Simulation summary

NbCo₂Ga in Fm3̄m, (110) surface, 6.2 Å film | HSE06 | density of states within about 0.2 eV of the Fermi level: 0.394 states/eV per atom | spin polarisation near the Fermi level: 43.50 %
Y₂ZrO₅ in C2/c, oxygen-site chlorine (site 3 of 3), 1 in 20 | r2SCAN | substitution energy: 4.29 eV
ordered Mg₀.₄Cd₀.₂Zn₀.₄S in I4̄m2 | r2SCAN | lattice constant a: 3.945 Å | lattice constant c: 28.12 Å | density: 3.430 g/cm³ | mean distance to the nearest neighbour: 2.406 Å | shortest distance between two atoms: 2.357 Å
Pd2Ni6N in Fm-3m, (111) surface, 4.2 Å film | r2SCAN | mean distance to the nearest neighbour: 2.016 Å | distance between the film's outermost nuclei: 2.410 Å | shortest distance between two atoms: 1.848 Å
In4Al4PNAs6 in I-42m | PBEsol | volume: 23.3 Å³ per atom
MgS in P4₂/mnm | HSE12 | calculated smallest direct gap: 4.844 eV
double perovskite MgLa₂GeO₆, lanthanum-site lead, 1 in 6 | r2SCAN | net spin moment of the cell: 1 μB | largest spin moment on one atom: 0.207 μB
B11 TiAg in P4/nmm, (101) surface, 13.5 Å film | r2SCAN | work function: 4.10 eV
Ru3Ir in Pmmn, (100) surface, 6.4 Å film | HSE06 (remark: doubtful) | density of states within about 0.2 eV of the Fermi level: 0.641 states/eV per atom
InHS in P-1 | GW (G₀W₀@HSE06) | calculated widest gap near the Fermi level: 2.873 eV | calculated gap between filled and empty levels: 2.873 eV
ordered In₀.₈Ga₀.₂ in P1̄ | HSE06 | calculated band gap: 0.00 eV
Hf3Rh2In3 in P31m, neutral Hf-on-Rh antisite, 48-atom cell, from the pure elements | AM05 (remark: doubtful: it includes the strain energy of another functional's geometry) | formation energy: 3.19 eV
Zn5S3Se2 in Imm2, (100) surface, 3.9 Å film | HSE06 | ionization energy: 6.64 eV
Ca2RuZn6 in P-3m1, (0001) surface, 17.4 Å film | r2SCAN | density of states within about 0.2 eV of the Fermi level: 0.458 states/eV per atom
NbCoSi in F4̄3m, cobalt-site nickel, 1 in 16 | AM05 (remark: doubtful) | net spin moment of the cell: 0.359 μB | largest spin moment on one atom: 0.027 μB
MgY₂Rh₃ in P3̄m1, (101̄0) surface, 8.1 Å film | HSE06 | calculated band gap: 0.00 eV